amorphous InGaZnO4, O atom (bonded to 1 In, 1 Ga and 1 Zn; to 1 In and 2 Ga without the defect; 3.98 Å from the defect) at an O vacancy (charge +2; the missing O was bonded to 1 Ga and 2 Zn; nearest metals Zn at 2.2 Å, Ga at 2.5 Å, Zn at 2.8 Å, Ga at 3.1 Å and Ga at 3.5 Å) | r2SCAN (remark: not checked against measurements; a learned potential made the glass; without the cell's charged background, about 0.2 eV higher per unit of positive charge; with the core hole its sign may differ) | O 1s binding energy shift without final-state effects, relative to the O average in the defect-free film: -0.16 eV | initial-state ΔBE(O 1s) vs. the same atom without the defect: 0.00 eV